First-principles data

the gas-phase reaction Hf(NMe2)3(acac) → Hf(NMe2)3 + acac, acac: acetylacetonato / CCSD(T)//PBE0-D3(BJ) (remark: not checked against measurements) / BDE_298: 536.5 kJ mol⁻¹
Ru [P63/mmc], under a constant hydrostatic pressure of 8 GPa, in tension along [0001], other stresses relaxed, stress and strain counted from the hydrostatic state / DFT-r2SCAN (remark: past the first instability in r2SCAN) / smallest ruthenium–ruthenium separation at maximum stress between atoms that were neighbours at zero strain: 2.6 Å / largest separation of initially neighboring ruthenium atoms at the highest stress reached: 2.91 Å
hydroxylated monoclinic HfO2 (-111) facet with 2.3 terminal OH and 2.3 μ-OH groups per nm², C atom (bonded to 2 H, N and C) of intact adsorbed (3-aminopropyl)triethoxysilane, θ = 0.76 nm⁻² / r2SCAN on r2SCAN+rVV10 geometries (remark: partly dissociated, with a bond stretched by over 18%; a bond of the surface opens) / initial-state Bader charge of C (no core hole): 0.33 e / Bader charge on core-ionised C, counting the hole's positive charge: -0.76 e / Bader electrons gained by the adsorbate upon core-hole creation (overestimates the charge transfer): 0.14
gas-phase oxidative-addition pathway from Ru(C6H6) + HI to RuH(C6H6)I / PW6B95-D3(BJ)//ωB97X-D3(BJ) (ωB97X-V for some structures) (remark: the same calculation in ωB97M-V missed its lab check on transition metals' reaction enthalpies) / ΔH of reaction at 298 K: -253.9 kJ mol⁻¹
geminal-silanol-terminated α-quartz SiO2(0001) (9.7 OH nm⁻²), etch step (*O)Si(OH)3 + H2O(g) → *OH + Si(OH)4(g) (H2O breaking the last Si-O back bond; once the site has reacted with 1 H2O), simulation box with 1.44 nm² in-plane area / r2SCAN+rVV10 (remark: not checked against measurements) / E_ads of the reactant (negative if bound): -0.68 eV / overall reaction energy (isolated reactants to isolated products): 1.16 eV / reaction energy from separated reactants to separated products at the most favorable site found: 0.90 eV / energy change on forming the adsorbed products from the separated reactants: -0.35 eV
a-InGaZnO4 (low density, 4.75 g/cc), O atom (neighbours Ga at 1.83 Å (which has 4 O), Zn at 1.98 Å (4 O), In at 2.09 Å (5 O)), pristine, quenched model 7 / HSE06 ΔSCF on r2SCAN geometries (remark: not checked against measurements; a learned potential made the glass) / O 1s XPS binding energy shift vs. the mean over O atoms in the defect-free film: -0.07 eV
reaction Ti(N(CH3)2)2Cl* + AlH3Cl* → TiH(N(CH3)2)2Cl* + AlH2Cl* on Al-terminated Al3Ti(110) / harmonic transition-state theory on optB88-vdW//rev-vdW-DF2 (remark: the same calculation in rev-vdW-DF2 missed its lab check on barriers) / log10 of the forward rate constant in site⁻¹ s⁻¹ at 200 °C and unit coverages: 8.5 / log10 of the forward rate constant in site⁻¹ s⁻¹ at 300 °C and unit coverages: 9.2 / log10 of the forward rate constant in site⁻¹ s⁻¹ at 400 °C and unit coverages: 9.7 / 300 °C reverse rate constant per site at unit coverages, log10(k/s⁻¹): 7.3
non-crystalline In-Ga oxide of metal composition In:Ga = 1:2, O vacancy (charge +1; the missing O was bonded to 2 In and 1 Ga; nearest metals Ga at 1.7 Å, In at 2.0 Å, In at 2.3 Å, Ga at 3.4 Å and Ga at 3.4 Å) / LAK on r2SCAN geometries (remark: not checked against measurements; a learned potential made the glass; this form is never the stable one in HSE06) / root-mean-square width of the entire electron spin resonance spectrum arising from indium, gallium and hydrogen hyperfine interactions: 132.3 mT / overall ESR hyperfine broadening from In, Ga and H nuclei (standard deviation σ, single dominant nucleus excluded): 54.9 mT / effective fraction of the ~180-atom cell over which the spin is delocalised (participation ratio): 0.050
the gas-phase reaction CuCl(CNMe) → CuCl + CNMe, CNMe: methyl isocyanide / a collision-limit estimate on r2SCAN-D4//PBE0-D3(BJ) (remark: not checked against measurements) / log10(k∞,max/s⁻¹) at 200 °C: -10.7 / log10(k∞,max/s⁻¹) at 300 °C: -5.8 / log10(k∞,max/s⁻¹) at 400 °C: -2.3
diamond cubic Si [Fd-3m], Ag interstitial (Ag_i), charge state +1, free-carrier scattering neglected, defect concentration 1 × 10²⁰ cm⁻³ / r2SCAN + T-matrix and Boltzmann transport (remark: this method missed its lab check on dopants that give free carriers) / average phonon-defect scattering rate at 1 THz: 0.80 ns⁻¹ / average phonon-defect scattering rate at 1.5 THz: 13 ns⁻¹ / average phonon-defect scattering rate at 2 THz: 720 ns⁻¹ / average phonon-defect scattering rate at 3 THz: 42 ns⁻¹ / average phonon-defect scattering rate at 4 THz: 76 ns⁻¹ / average phonon-defect scattering rate at 6 THz: 120 ns⁻¹
gas-phase reaction GeHMe3 → GeMe3 + H / a collision-limit estimate on CCSD(T)//PBE0-D3(BJ) (remark: not checked against measurements) / log10(k∞,max/s⁻¹) at 200 °C: -23.1 / log10(k∞,max/s⁻¹) at 300 °C: -16.1 / log10(k∞,max/s⁻¹) at 400 °C: -11.2
amorphous In-Ga-Zn oxide (In:Ga:Zn = 1:2:1), Ga atom (bonded to 4 O; 2.71 Å from the defect) at interstitial H (charge -1; as H on metal; nearest metals In at 1.8 Å, Ga at 2.2 Å, Ga at 2.7 Å, Zn at 3.1 Å and In at 3.1 Å) / LAK on r2SCAN geometries (remark: such values missed their lab check; a learned potential made the glass; usually not the lowest form at this charge) / ⁷¹Ga quadrupolar coupling constant C_Q: -22.6 MHz
a free-standing (101) film of 8 cation layers cut from polar orthorhombic (Pca21) Hf0.5Zr0.5O2, polar axis c, Hf and Zr in alternate planes, 1×2 cell, with 1 × (F⁻ added on the positive face and O replaced by F on the negative face) per 74 Å² cell / r2SCAN+rVV10 (remark: not checked against measurements) / bond length averaged over cation layer 7 counting inward from the face toward which the polarization points: 2.129 Å / bond length averaged over cation layer 8 counting inward from the face toward which the polarization points: 2.072 Å
orthorhombic Hf0.5Zr0.5O2(100) film on an amorphous SiO2 substrate, O atom (bonded to 2 Hf at 2.09 to 2.10 Å and 1 Zr at 2.21 Å; 0.3 Å from the defect's centre; 5.5 Å into the orthorhombic Hf0.5Zr0.5O2 from the interface) at an O vacancy (charge +2; 5.7 Å into the orthorhombic Hf0.5Zr0.5O2 from the interface) in a stack / PBEsol ΔSCF on HSE06 geometries (remark: atoms' shifts narrowly missed their lab check; one small model of the interface; the alloy is an ordered stand-in; atoms move off their sites; the defect has rebonded away from its first site) / XPS binding-energy shift of O 1s from the same atom's defect-free value: 0.99 eV / initial-state O 1s binding energy shift relative to the same atom in the defect-free structure: 0.98 eV / contribution of final-state screening to the oxygen 1s XPS shift compared with the same atom without the defect: 0.01 eV
a free-standing (0001) film of 6 cation layers cut from wurtzite (P63mc) AlN, 2×2 cell, with 3 × (OH⁻ added on the positive face and H⁺ added on the negative face) per 33 Å² cell / HSE06 on r2SCAN+rVV10 geometries (remark: not checked against measurements; sensitive to the arrangement of H; the k-mesh can miss a band edge) / depth of the bulk conduction band minimum below the vacuum level of the positive polar face: 0.69 eV / electron affinity from the bulk CBM at the negative polar surface: -0.91 eV
non-crystalline TiO2 with 4.1 surface OH groups per square nanometer, reaction HfCl4 → HfCl4* (between the inhibitors) at a full inhibitor layer of trimethoxy(propyl)silane (bound by Si(nPr)(OMe)3 + H* → SiC5H13O2* + CH4O; 2.0 per nm²), at a gas pressure of 10 Pa, in a 1.46 nm² simulation cell / transition-state theory on ωB97M-V//r2SCAN+rVV10 (remark: not checked against measurements; from a constrained structure, not a true saddle; one patch of a glass that a learned potential made; the top may be a constrained point on the way into the layer; with estimated vibrations) / log10 of the forward rate constant from the adsorbed state (s⁻¹) at 250 °C: 3.5
the gas-phase dissociative ionization e⁻ + SiMe3(dmae) → SiMe3 + dmae⁺ (rearranged) + 2 e⁻, dmae: 2-dimethylaminoethoxo / PBE0-D3(BJ)//ωB97X-D3(BJ) (remark: not checked against measurements) / thermodynamic threshold energy at 0 K: 9.71 eV
gas-phase reaction InMe2(O2CH) → InHMe2 + CO2 / transition-state theory on r2SCAN-D4//PBE0-D3(BJ) (remark: not checked against measurements) / log10(k∞/s⁻¹) at 200 °C: -1.5 / log10(k∞/s⁻¹) at 300 °C: 1.2 / log10(k∞/s⁻¹) at 400 °C: 3.0
Si-Si bond cleavage in SiH2(OH)-SiH(SiH3)2 (a cluster model of silicon) by HF2⁻ in aqueous solution, associative attack at 1 molar etchant, with 3 more water molecules included explicitly / LC-ωPBE-D3(BJ)/SMD//B3LYP-D4 (remark: this method missed its lab check) / ΔG(separated reactants → product complex) at 25 °C: -83.8 kJ mol⁻¹
interstitial H in non-crystalline Ga-Zn oxide of metal ratio Ga:Zn = 2:1, 168-atom model no. 3 / r2SCAN + transition-state theory (remark: a learned potential made the glass; the activation energy is too high, to judge by measurements) / log10 D_eff [cm²/s] (T = 100 °C, E_F = CBM, trapping at q = -1): -18.5 / log10 D_eff [cm²/s] (T = 200 °C, E_F = CBM, trapping at q = -1): -14.9 / log10 D_eff [cm²/s] (T = 300 °C, E_F = CBM, trapping at q = -1): -12.6 / log10 D_eff [cm²/s] (T = 400 °C, E_F = CBM, trapping at q = -1): -11.0
the reactant complex of the gas-phase reaction CH3CH2OH + cyclo[OSiH2OSiH2OSiH2OSiH2] → CH3CH2OSiH2OSiH2OSiH2OSiH2OH, singlet; second reactant: a molecular model of a siloxane ring of four Si; surface modeled: silica / ωB97M-V//ωB97X-D3(BJ) (remark: not checked against measurements) / relative enthalpy at 298 K (vs. separated reactants): -31.0 kJ mol⁻¹
process SiClBrI2(g) + e⁻ → SiClBrI(g) + I⁺(g) + 2e⁻ / PBE0-D3(BJ)//ωB97X-D3(BJ) (remark: not checked against measurements) / thermodynamic threshold energy at 0 K: 13.27 eV
reaction Rh(cod)(Cp)* → Rh(cyclo[CCHCHCHCH])(cod)* + H* on Rh(111) precovered with 1.3 (Cp) per nm², 1.57 nm² cell, cod: 1,5-cyclooctadiene / harmonic transition-state theory on optB88-vdW//rev-vdW-DF2 (remark: the same calculation in rev-vdW-DF2 missed its lab check on clean surfaces' barriers; may be too fast, as any rise to the separated fragments isn't counted) / log10(k_1/s⁻¹), forward step, T = 200 °C: 12.1 / log10(k_1/s⁻¹), forward step, T = 300 °C: 12.2 / log10(k_1/s⁻¹), forward step, T = 400 °C: 12.3
fluorine interstitial defect in amorphous In-Ga-Zn oxide of metal composition In:Ga:Zn = 3:2:1, fluoride site at q = -1, bond lengths F–Zn 2.09 Å, F–In 2.15 and 2.34 Å, Fermi level at the CBM, relative to ½F2 / DFT-HSE06 (remark: a learned potential made the glass; not checked against measurements; one site in one model) / ΔE_f (charge -1): -3.09 eV